Computed values

| Formula | Case | Functional | Remark | ¹⁷O quadrupole coupling C_Q (eQV_zz/h) [MHz] |
|---|---|---|---|---|
| amorphous In-Ga mixed oxide with a molar In-to-Ga ratio of 1:2 | O atom (bonded to 1 In and 2 Ga; 3.58 Å from the defect) at interstitial H (charge -1; as a hydroxyl; nearest metals Ga at 2.5 Å, In at 2.6 Å, Ga at 2.8 Å, In at 2.9 Å and Ga at 2.9 Å) | HSE06 on r2SCAN geometries | such values missed their lab check; a learned potential made the glass; metals trap two of the electrons, and in HSE06 such forms are almost never as stable as charge +1; includes a lasting rearrangement of the glass | 5.63 |